Calculated properties

Q: What does r2SCAN+rVV10 give for the reaction Hf-O + H2O → Hf-OH + H-O of one molecule with one Hf-O bond in vitreous HfO2 (product state at one 2.08 Å bond chosen for a low-energy transition state, attacked Hf bonded to 6 O, leaving O bonded to 3 Hf at 106° and 147° to that bond) (remark: a learned potential made the glass; other bonds change too; the attacked bond doesn't fully break)?
A: The q_Bader(attacked Hf) is 2.67 e, the net atomic charge of the leaving O from Bader analysis is -1.33 e, the atoms-in-molecules (AIM) net charge of the molecule's oxygen is -1.31 e and the Bader charge on the transferred H atom is 0.63 e.

Q: What does ωB97M-V//r2SCAN+rVV10 give for the reaction Al* + 3 F* + 2 pyridine(g) → Al vacancy + AlF3(py)2(g) (py = pyridine) at a top Al atom (originally bonded to 3 F and 3 O) on fluorinated (0001)-oriented alpha-phase Al2O3, fluorine areal density 10.2×10¹⁴ cm⁻² (with surface reconstruction, 1.37 nm² surface cell) (remark: not checked against measurements; the starting site has a lower form; the surface has many rebuilt forms, and lower ones may exist)?
A: The ΔE_rxn per atom removed (overall reaction) is 1.81 eV.

Task: estimate the RPBE result for MeNH2 adsorbed on bare Co(0001) (intact molecule, surface coverage 1.19 nm^-2) (remark: the same calculation in r2SCAN+rVV10 missed its lab check).
Answer: adsorption energy E_ads (negative = exothermic) -0.43 eV

Task: estimate the ωB97X-D3(BJ) result for the pre-reaction complex of the gas-phase reaction CH3CH2SH + Si(OH)(OSiH3)3 → H2O + Si(OSiH3)3(SCH2CH3) (singlet; second reactant: a molecular model of a lone silanol; surface modeled: silica).
Answer: scissile H–S bond distance 1.34 Å, H–S Mayer BO (bond cleaved in the reaction) 0.97, scissile Si–O bond distance 1.63 Å, Si–O Mayer BO (bond cleaved in the reaction) 1.33, H–O distance (bond formed in the reaction) 3.91 Å and Mayer bond order of the H–O bond formed in the reaction 0.00

Q: What does PBE0-D3(BJ)/SMD//B3LYP-D4 give for the cleavage of the Si–N bond of the silicon nitride cluster model Si(NHSiH3)(NH2)2-NH2 by H3PO4 in aqueous solution (3 additional explicit water molecules, 1 M etchant, associative mechanism) (remark: this method missed its lab check)?
A: The Gibbs free energy of association of the separated reactants into the reactant complex at 25 °C is -24.3 kJ mol⁻¹, the Gibbs free energy change at 25 °C from the separated reactants to transition state 1 (Si-O bond-forming step) is 0.1 kJ mol⁻¹, the free-energy difference at 25 °C (first intermediate, an adduct, minus separated reactants) is -23.4 kJ mol⁻¹, the Gibbs free energy of the second intermediate (adduct) relative to the separated reactants at 25 °C is -72.4 kJ mol⁻¹, the free energy of the H-transfer transition state TS3 relative to the isolated reactants at 25 °C is -59.7 kJ mol⁻¹ and the Gibbs free energy of the third intermediate (adduct) relative to the separated reactants at 25 °C is -62.3 kJ mol⁻¹.

Task: estimate the LAK on r2SCAN geometries result for an H atom (of a hydroxyl; nearest O at 0.973 and 1.95 Å; its O has Zn at 1.93 Å (which has 4 O), Zn at 2.00 Å (4 O)) at interstitial H (charge -1; as a hydroxyl; nearest metals Zn at 2.5 Å, Zn at 2.7 Å, Zn at 2.8 Å, Ga at 2.9 Å and Ga at 3.0 Å) in amorphous ternary oxide containing gallium and zinc in a mole ratio of 1 to 2 (remark: such values missed their lab check, which had only other elements; a learned potential made the glass; it may ionize in a larger cell; metals trap two of the electrons, and in HSE06 such forms are almost never as stable as charge +1).
Answer: C_Q(²H) 0.267 MHz and electric field gradient asymmetry parameter 0.08

Task: estimate the HSE06-D3(BJ)//r2SCAN+rVV10 result for the reaction NH2* + H2S → SH* + NH3 (surface group's replacement) on (10-10) face of AlN with all outermost Al singly NH2-terminated and all outermost N singly H-terminated (in-plane supercell area of 0.93 nm²).
Answer: calculated initial band gap Eg of the thin slab with its surface states 4.91 eV, position of the slab's highest filled level on the vacuum scale prior to the reaction step -5.93 eV, slab LUMO energy relative to vacuum before the reaction step -1.01 eV, calculated thin-slab band gap including surface states after the reaction and removal of any gaseous product 4.84 eV, highest occupied level of the slab relative to the vacuum level after the reaction and removal of any gaseous product -6.30 eV and lowest unoccupied eigenvalue of the final-state slab (E_vac = 0, any gas-phase product removed) -1.46 eV

Q: What does RPBE//r2SCAN+rVV10 give for the reaction SiH3* + H* → SiH2* + H2(g) (elimination from an adsorbed fragment; the group's H leaves with the other site's H) at two neighbouring atoms of a step's edge (Si-SiH3 and Si-H) on H-covered 4H-SiC(000-1) with bilayer steps, apart from the reacting sites (A = 2.62 nm² per surface cell) (remark: not checked against measurements)?
A: The energy of reaction to the separated products is 1.15 eV, the reaction energy to the adsorbed products, before desorption is 1.17 eV and the desorption energy of the volatile product is -0.02 eV.

Q: What does PBEsol ΔSCF on r2SCAN+rVV10 geometries give for a Cl atom (in Cl2HSi; bonded to Si) of reacted SiHCl3 (split into Cl2HSi (on O and Zn) and Cl (on Ga)) on bare a-InGaZnO4 surface (at a coverage of 0.86/nm²) (remark: its lab check passed, but had no case like this; one small patch, and a learned potential made the glass; other products may be lower)?
A: The EB(Cl 2p3/2) (adsorbate-free surface E_vac = 0, calibrated to one experimental line) is 205.75 eV.

Task: estimate the r2SCAN+rVV10 result for a Br atom (bonded to Si; one of 4 alike) of gaseous silicon tetrabromide (SiBr4) (isolated molecule).
Answer: length of the Br–Si bond 2.19 Å

Q: What does B2GP-PLYP-D3(BJ)//ωB97X-D3(BJ) give for gaseous Ta(NtBu)F (name: (tert-butylimido)fluorotantalum) (remark: not checked against measurements; spin-contaminated)?
A: The vertical EA is 0.91 eV.

Q: What does HSE06 on r2SCAN geometries give for a Zn atom (bonded to 4 O; 3.73 Å from the defect) at interstitial H (charge +1; as a hydroxyl; nearest metals Zn at 2.3 Å, Zn at 2.4 Å, Zn at 2.4 Å, In at 2.5 Å and Zn at 2.6 Å) in In-Ga-Zn oxide (amorphous, 1:1:4 metal atomic ratio) (remark: such values missed their lab check; a learned potential made the glass; includes a lasting rearrangement of the glass)?
A: The ⁶⁷Zn NQCC (C_Q) is -16.7 MHz.

Q: What does r2SCAN+rVV10 give for wurtzite AlN co-doped with Be (16.7% of cation sites) and Hf (16.7% of cation sites) (fully relaxed Al32Be8Hf8N48 supercell, one special quasi-random structure)?
A: The effective coordination number (ECN) of N is 3.9 and the mean bond length of nitrogen atoms is 1.901 Å.

Task: estimate the HSE06 on r2SCAN+rVV10 geometries result for O-deficient, B-doped monoclinic Hf0.5Zr0.5O2 (P21/c), 12.5% of cation sites holding B and 3.12% of O sites empty for charge neutrality (fully relaxed Hf14Zr14B4O62 supercell, one special quasi-random structure) (remark: not checked against measurements).
Answer: calculated band gap (counting any defect levels) 5.38 eV

Q: What does r2SCAN + transition-state theory with r2SCAN vibrations give for the Ti adatom on Al-terminated Cmmm Al2Ti(001) (ideal cut from the bulk, energetically most favorable termination, b longer than a) (remark: this method missed its lab check on pure metals' adatoms; its lowest form is Ti on Al's site plus Al adatom; uses lower magnetic states in which it wasn't relaxed; this ideal face wouldn't be stable in equilibrium)?
A: The log10 D_defect (cm²/s) at 300 °C, ⊥ [100] is -16.6, the log10(δD_s / cm³ s⁻¹) at 100 °C across [100], stoichiometric crystal is -44.2, the log10(δD_s / cm³ s⁻¹) at 300 °C across [100], stoichiometric crystal is -31.8 and the log10(δD_s / cm³ s⁻¹) at 400 °C across [100], stoichiometric crystal is -28.4.

Q: What does optB86b-vdW on r2SCAN geometries give for solute Ag atoms in cubic WN (tungsten nitride) (Pm-3m) (Δμi ≤ 0 and vacancy E_f ≥ 0 as the only bounds on the rich limits, no limits from other compounds) (remark: not checked against measurements)?
A: The Q_int (equilibrium, W-rich, from the most stable site) is 4.28 eV and the Q_int (equilibrium, N-rich, from the most stable site) is 5.06 eV.

Q: What does r2SCAN+rVV10 give for the etch step (*O)3Si(OH) + HCl(g) + H2O(g) → (*O)3SiCl + H2O(g) + H2O(g) (HCl replacing OH, with H2O as the proton's relay) on α-cristobalite SiO2(101) with 4.9 ≡Si-OH per nm² (one OH per surface Si bearing it) (surface area of 1.63 nm² per cell) (remark: this method missed its lab check on barriers; a higher saddle may lie on the way; the saddle covers only a later part of the step)?
A: The forward activation barrier starting from the adsorbed reactant is 1.40 eV, the ΔETS (relative to the separated reactants) is 0.00 eV and the highest overall barrier between any state and a later state, with the desorption step counted is 1.60 eV.

Q: What does PBE0-D3(BJ) give for gaseous MoF5(OiPr)?
A: The shortest center-to-ligand Mo-F distance is 1.838 Å, the longest Mo-F bond length, centre to ligand is 1.854 Å, the d_Mo-O (central atom-ligand bond) is 1.789 Å, the q_IAO of the central Mo is 2.24 e and the net Bader charge on the Mo center is 3.21 e.

Task: estimate the LAK on r2SCAN geometries result for a Zn atom (bonded to 4 O; 2.91 Å from the defect) at an O vacancy holding two H (charge +2; as one H on metal and a hydroxyl; the missing O was bonded to 2 In and 2 Zn; nearest metals Zn at 2.0 Å, In at 2.1 Å, In at 2.6 Å, Zn at 3.0 Å and Zn at 3.0 Å) in amorphous ternary oxide containing indium and zinc in a mole ratio of 1 to 2 (remark: such values missed their lab check; a learned potential made the glass).
Answer: ⁶⁷Zn NQCC (C_Q) 26.2 MHz

Q: What does PBE0-D3(BJ)//ωB97X-D3(BJ) give for the gas-phase dissociation CoHCl2 → CoCl2 + H (remark: not checked against measurements)?
A: The BDE(0 K) is 1.14 eV.

Q: What does RPBE//rev-vdW-DF2 give for the reaction EtCpH* → (EtCp)* + H* on Si-terminated CoSi2(111) (EtCpH: 1-ethylcyclopentadiene) (remark: not checked against measurements)?
A: The ΔE of reaction with adsorbates at infinite separation is -0.13 eV.

Q: What does scalar-relativistic PBE0 give for an isolated pair of neutral F and Pt atoms (lowest electronic state found, relative to the separate atoms) (remark: not checked against measurements; lacks spin-orbit coupling, which matters here)?
A: The interaction energy ΔE_int at 1.4 Å is 3.527 eV, the interaction energy ΔE_int at 1.5 Å is -0.064 eV and the interaction energy ΔE_int at 1.6 Å is -1.999 eV.

Q: What does rev-vdW-DF2 give for COH on Al-terminated γ-TiAl(110) (remark: this method missed its lab check)?
A: The energy of formation from CH4(g), H2O(g) and H2(g) is 1.50 eV.

Q: What does r2SCAN+rVV10//rev-vdW-DF2 give for the loss of one H atom from adsorbed CH3C(CH2)CH3 to the Ru(10-11) surface, leaving CH3C(CH2)CH2* and H* (remark: not checked against measurements)?
A: The ΔE of reaction with adsorbates at infinite separation is -0.77 eV.